DFT results

formula  space group  functional  atomic volume [Å³ per atom]
Y2Fe17B3  No. 166  DFT-PBE  12.4
LiCu4PBi2  No. 123  PET-MAD-S 1.6 (machine-learned potential)  21.1